Q: What does r²SCAN ΔSCF on r²SCAN+rVV10 geometries give for a C atom (in C8H20HfO4; bonded to 3 H and C; C-C 1.52 Å; one of 3 alike) of reacted Hf(OEt)4 (split into C6H15HfO3 (on O) and C2H5O (on Si)) on amorphous SiO2 with 4.1 OH per nm² (coverage 0.34 per nm²) (remark: not checked against measurements; one small patch, and a learned potential made the glass; the surface is metastable, as it has a lower form; other products may be lower)?
A: The core-level C 1s binding-energy shift (relative to C bonded to 3 H and C in gaseous Hf(OEt)4) is -0.67 eV, the initial-state part of the C 1s shift (relative to C bonded to 3 H and C in gaseous Hf(OEt)4) is 0.06 eV and the final-state (screening) part of the C 1s shift (relative to C bonded to 3 H and C in gaseous Hf(OEt)4) is -0.73 eV.

Task: estimate the HSE06 ΔSCF result for an As atom (bonded to 1 Al at 2.47 Å, 1 As at 2.55 Å, 1 Ga at 2.55 Å and 1 In at 2.75 Å; 2.5 Å from the defect's centre; 1.1 Å into the In0.5Ga0.5As from the interface) at an As dangling bond (backed by one Al, one Ga and one In) (charge +1; 0.9 Å into the In0.5Ga0.5As from the interface) in a stack of Al₂O₃/As-terminated In₀.₅Ga₀.₅As(001) (remark: atoms' shifts narrowly missed their lab check; one small model of the interface; the alloy is an ordered stand-in; atoms move off their sites; the defect has rebonded away from its first site).
Answer: As 3d XPS peak shift towards higher binding energy from the mean peak position inside defect-free In₀.₅Ga₀.₅As 0.70 eV

Q: What does RPBE//rev-vdW-DF2 give for the decomposition of surface-bound CNH₂ to surface-bound CNH and hydrogen adatom on W(110)?
A: The intrinsic activation energy of the surface step, from the adsorbed reactant is 1.16 eV.

Q: What does HSE give for a Sn-for-Zn substitution in zinc oxide (ZnO) (charge +1, spin 1/2, about C3v symmetry, nucleus: Zn with 4 O at 1.94 to 2.04 Å, 3.32 Å from the atom with the most spin, mean of 6 alike) (remark: probably depends on the cell's size; the isotropic part lacks core polarization)?
A: The ⁶⁷Zn HFC tensor eigenvalue of least magnitude is 18.4 MHz, the middle ⁶⁷Zn A-tensor principal value (ordered by magnitude) is 18.4 MHz and the ⁶⁷Zn A-tensor principal value (largest by magnitude) is 19.2 MHz.

Task: estimate the LAK on r²SCAN geometries result for Al-doped SiGe (F-43m, 3.7×10²⁰ cm⁻³, 1.56% of Ge sites substituted) (chemically ordered alloy, periodic neutral impurities, r2SCAN lattice of the undoped host, spin-orbit coupling neglected) (remark: not checked against measurements).
Answer: carrier group velocity at the Fermi surface divided by that of the pristine host band, corrected for the array's zone folding 0.97, unfolded-band spectral weight at kF 94 %, Al-projected weight of the band at EF 1.8 % and host band weight on the substitution site before doping (at the Fermi surface) 0.9 %

Task: estimate the scalar-relativistic PBE0 result for the Mn–Ag pair (neutral atoms, isolated) (state: lowest found, energy reference: free atoms) (remark: not checked against measurements).
Answer: interaction energy at a separation of 2 Å 0.809 eV, interaction energy at a separation of 2.2 Å -0.429 eV and interaction energy at a separation of 2.4 Å -0.907 eV

Q: What does scalar-relativistic MP2 give for the Tc–La pair (neutral atoms, isolated) (lowest-lying state found, central collision (b = 0), energy in the centre-of-mass frame) (remark: not checked against measurements; less sure, as one determinant describes the pair poorly)?
A: The minimum interatomic separation R_min in a collision at 1000 eV is 0.714 Å.

Task: estimate the HISS result for a Hf vacancy in hafnon (HfSiO₄) (N↑ − N↓ equivalent to 1 μB at q = -3 and 0 μB at q = -4) (remark: one charge is never the lowest (negative U); the carrier changes its orbital on the way; such barriers missed their lab check, and real ones can be far lower).
Answer: ΔEb for h⁺ capture (Marcus), initial charge state -4 0.17 eV

Q: What does r²SCAN+rVV10 give for a wurtzite AlN(0001) slab between two MoSi₂(110) contacts held at equal potential (8 cation planes thick, tetragonal MoSi2 strained to fit the film, abrupt single-domain model) (remark: not checked against measurements; an electrode reconstructed)?
A: The out-of-plane electric field E_film (negative if opposed to the polarization P) is -0.4 MV/cm.

Task: estimate the ωB97M-V/SMD//B3LYP-D4 result for the aqueous cleavage of the Ge-H bond of Ge(GeH3)2(SiH3)-H (a cluster model of SiGe) by water (3 further explicit waters, in pure water, direct path with no adduct) (remark: this method missed its lab check; ωB97M-V's barriers for Ge and SiGe are far above those from measured etch rates).
Answer: gas-phase electronic energy component of the Gibbs free energy of activation at 25 °C 191.9 kJ mol⁻¹, continuum solvation correction ΔΔG_solv to the free-energy barrier at 25 °C -38.3 kJ mol⁻¹, zero-point correction to the Gibbs free energy barrier at 25 °C -7.7 kJ mol⁻¹, thermal enthalpy contribution to ΔG‡ at 25 °C -2.7 kJ mol⁻¹ and −TΔS‡ at 25 °C 52.1 kJ mol⁻¹

Task: estimate the r²SCAN-D4/SMD//B3LYP-D4 result for the aqueous cleavage of the Si-O bond of Si(OH)F2-OSiH3 (a cluster model of SiO2) by H3PO4 with H3O⁺ (3 further explicit waters, etchant at 1 mol/L, its parts already together, associative path) (remark: this method missed its lab check; the change with temperature is unreliable).
Answer: log10 of the per-bond transition state theory rate in s⁻¹ at 80 °C with 1 M preformed etchant complex 3.4 and log10 of the per-bond transition state theory rate in s⁻¹ at 160 °C with 1 M preformed etchant complex 3.3

Q: What does TASK give for L12 Ru₃Nb (remark: not checked against measurements)?
A: The ρ₀ × λ, isotropic constant electron mean free path is 4.83 ×10⁻¹⁶ Ω m².